Computed values

formula	space group	system	theory	remark	result	expt.
cubic Cd7 Pd3	Im-3m	lattice parameters set to Pd3Ga7 values	r²SCAN	-	⟨dNN⟩ 2.582 angstrom; first-shell ⟨d⟩ at the Cd site 2.677 angstrom	-
rhombohedral Bi2 Fe1 Ga1 O6	R3	-	revPBE	doubtful: it includes the strain energy of another functional's geometry	formation energy per atom -1.15 eV/atom	-
3C-aluminum nitride	-	-	LDA	-	calculated E_gap 3.24 eV	band gap = 5.4 eV (zincblende, 0 K)
rhombohedral In1 Sb1 Se2 Te1	R3m	-	PET-OMAD-S+D3(BJ) (machine-learned potential)	without LO-TO splitting	highest optical phonon frequency at Γ 197 1/cm	-
rhombohedral As1 Bi1 Lu2	R-3m	-	PBE+D3	-	volume per atom 26.0 Å³/atom	-
rhombohedral Ge1 Li2 S6 W1	R3	-	PBEsol	-	ρ_calc 4.085 g/cm³; ⟨dNN⟩ 2.323 angstrom; a 6.144 angstrom; cell parameter along the c axis 17.26 angstrom; mean W-site bond distance (CN = 6) 2.374 angstrom	-
tetragonal O6 Ru1 Sr2 Ti1	I4/m	-	PBEsol	-	formation energy per atom -2.62 eV/atom	-
orthorhombic Mo1 Si6 W2	C222	(001) in-plane biaxial strain of -1%	PET-OMAD-S+D3(BJ) (machine-learned potential)	-	strain-induced change in total energy 3.634 meV/atom; average of the two in-plane principal stresses (tension taken as positive) -4.662 GPa	-